Compound  Symmetry  Method  Remark  Energy of mixing from Ni3Cu and Ni3Ag in the R-3m structure [meV/atom]  Poisson's ratio (Hill average)  Longitudinal speed of sound in a polycrystal [km/s]  Transverse speed of sound in a polycrystal [km/s]  Elastic Debye temperature [K]
AgCu2Ni9  C2/m  PBEsol  doubtful: it relaxed to a cell whose proportions differ from the given one's by over 8%  3.857  0.322  5.732  2.936  439.6